Computed values

Boltzmann equation in r²SCAN+U gives MgNiO2 (R-3m) (temperature: 300, grain: 20) (remark: without scattering by spins) an average lattice thermal conductivity at room temperature from the Boltzmann transport equation with r2SCAN+U of 25.81 W/m·K, a r2SCAN+U BTE phonon thermal conductivity κph in the direction of poorest heat conduction at room temperature of 22.67 W/m·K, a κ_lat anisotropy ratio (max/min) at room temperature from BTE calculations using r2SCAN with a Hubbard U correction of 1.21 and an average lattice thermal conductivity at room temperature for a grain size of 20 nm (r2SCAN+U) of 9.7 W/m·K.